| compound | space group | case | method | remark | result | measured |
|---|---|---|---|---|---|---|
| TiCrO$_{2}$Cl$_{2}$ | Pmm2 | - | r2SCAN+rVV10 | doubtful: it includes the strain energy of another functional's geometry | ΔE$_{f}$ -2.34 eV/atom | - |
| Cr | Im$\bar{3}$m | - | DFT (PBE) | doubtful | electronic density of states near the Fermi level (within about 0.2 eV) 0.709 states/eV per atom; mean Fermi speed 5.212 10⁵ m/s; orientationally averaged unscreened plasma frequency 7.077 eV; (ρλ)_avg over directions 5.918 10⁻¹⁶ Ω m² | - |
| SnO$_{2}$ | C2/c | - | SevenNet-0 (machine-learned potential) | - | ΔE$_{f}$ -1.43 eV/atom | SnO2 (tetragonal, P42/mnm): formation enthalpy = -577.6 kJ/mol, or -1.995 eV/atom (298.15 K) |
| BeO | F-43m | +0.8% biaxial strain in the (111) plane | DFT (PBE) | - | unit-cell parameter a 3.846 Å; ρ 2.920 g/cm^3; ⟨d$_{NN}$⟩ 1.657 Å; minimum first-shell coordination distance d$_{min}$ of O 1.657 Å; longest O–neighbour distance in the first coordination sphere 1.668 Å; relative change in the (111) interplanar spacing -0.231 % | unstrained BeO (P63mc): density = 3000 kg/m³ (300 K) |
| Hf$_{2}$MoS$_{3}$Te$_{3}$ | Cm | - | vdW-DF | - | electronic density of states near the Fermi level (within about 0.2 eV) 0.726 states/eV per atom | - |
| ScIn$_{2}$GaO$_{6}$ | P$\bar{6}$m2 | - | DFT (PBE) | - | static relative permittivity 15.3 | - |
| ordered ZnTe$_{0.75}$Se$_{0.25}$ | P$\bar{4}$3m | - | PET-MAD-S 1.6 (machine-learned potential) | - | bulk modulus B$_{0}$ 49 GPa | - |
| HfSi$_{3}$O$_{8}$ | C2 | - | SevenNet-0 (machine-learned potential) | - | mean atomic volume 18.9 A^3/atom | - |
| Nb$_{2}$SnO$_{6}$ | P$\bar{3}$m1 | - | DFT (PBEsol) | without LO-TO splitting | highest optical phonon frequency at Γ 671 cm-1 | - |
| Cs$_{2}$ZrI$_{6}$ | Fm$\bar{3}$m | - | DFT (PBEsol) | - | mean atomic volume 42.6 A^3/atom | - |
| La$_{2}$FeScO$_{6}$ | R$\bar{3}$ | under uniaxial strain of -3% in the [0001] direction | PET-OMat-S (machine-learned potential) | - | mean atomic volume 12.5 A^3/atom | - |
| SiO2 | P1 | -2% biaxial strain in the (001) plane | DFT (PBEsol) | doubtful | hole effective mass (harmonic mean over directions) 5.774 mₑ | - |
| RuNbO$_{4}$ | Cmmm | - | DFT (PBEsol) | doubtful | maximum site-projected spin moment 0.228 μ_B | - |
| Cs$_{2}$LiInCl$_{6}$ | R$\bar{3}$m | +0.8% (0001) biaxial strain | DFT (r2SCAN) | - | hole effective mass (harmonic mean over directions) 1.766 mₑ; strain energy 0.346 meV/atom; mean in-plane stress σ$_{∥}$ (positive = tensile) 0.315 GPa | - |
| SnYSbS$_{4}$ | I$\bar{4}$m2 | - | PET-OMAD-S (machine-learned potential) | - | mean atomic volume 24.0 A^3/atom | - |
| AgGaSTe | R3m | - | SevenNet-l3i5 (machine-learned potential) | - | mean atomic volume 21.7 A^3/atom | - |